With PET-MAD-S 1.6 (machine-learned potential), we obtain for ScYN2 (P3m1, #156) a shear modulus (Hill average) of 49.13 GPa, a Young's modulus (Hill average) of 129.2 GPa, an elastic constant C11 of 180.1 GPa, an elastic constant C12 of 137.3 GPa, an elastic constant C13 of 84.35 GPa and an elastic constant C33 of 124.0 GPa.
Calculations on InAl4As4Sb (Imm2) with MACE-MPA-0 (machine-learned potential) yield a shear modulus (Hill average) of 28.15 GPa, a Young's modulus (Hill average) of 73.91 GPa, a Poisson's ratio (Hill average) of 0.313, a Vickers hardness (empirical estimate) of 4.251 GPa, a longitudinal speed of sound in a polycrystal of 4.982 km/s and a transverse speed of sound in a polycrystal of 2.600 km/s.